DFT results

crystal  symmetry  case  functional  remark  result
Y6Ni23  R3m  interstitial H  r²SCAN  -  binding energy of one added H atom 0.51 eV; volume that one added H atom takes up 1.9 Å³; change of the cell's net moment with one H atom added -0.52 μB
hexagonal Nb5Ge3B  P6_3/mcm, hexagonal  H interstitial (H_i)  r²SCAN  -  binding energy of one added H atom -0.82 eV; volume that one added H atom takes up 3.4 Å³; change of the cell's net moment with one H atom added 0.00 μB
half-Heusler titanium cobalt antimonide  -  H interstitial (H_i)  r²SCAN+rVV10  -  binding energy of one added H atom -1.27 eV; volume that one added H atom takes up 3.4 Å³; change of the cell's net moment with one H atom added 0.77 μB
eta2-CuAl  -  H interstitial (H_i)  r²SCAN  -  binding energy of one added H atom -0.71 eV; volume that one added H atom takes up 4.4 Å³; change of the cell's net moment with one H atom added 0.00 μB
Mg4VO5  I4/m  interstitial H  r²SCAN+U  -  binding energy of one added H atom -2.48 eV; volume that one added H atom takes up 3.9 Å³; change of the cell's net moment with one H atom added 1 μB
cubic Ca6Mg23  Fm-3m, cubic  H interstitial (H_i)  BEEF-vdW  in a cell of 29 atoms  binding energy of one added H atom 0.39 eV; volume that one added H atom takes up -9.3 Å³
rhombohedral CaY3Al8  R3m, rhombohedral  H interstitial (H_i)  r²SCAN  -  binding energy of one added H atom -0.07 eV; volume that one added H atom takes up 2.5 Å³; change of the cell's net moment with one H atom added 0.00 μB
orthorhombic Nb2B3  Cmcm, orthorhombic  H interstitial (H_i)  r²SCAN  -  binding energy of one added H atom -0.79 eV; volume that one added H atom takes up 2.3 Å³; change of the cell's net moment with one H atom added 0.00 μB